Computed values

| crystal | space group | system | functional | electron affinity [eV] |
|---|---|---|---|---|
| CaLiAs | P-62m | (10-10) surface, 6.2 Å film | DFT (r2SCAN) | 2.33 |
| lithium magnesium nitride (LiMgN) | P4₂/mmc | (101)-oriented surface, 5.8 Å film | HSE06@PBE | 1.99 |
| BAlAsSb | R3m | (11-20)-oriented surface, 3.8 Å film | DFT (r2SCAN) | 3.97 |
| CdI2-type magnesium iodide | - | two-dimensional crystal, 2 layers | r²SCAN+D3(BJ) | 2.47 |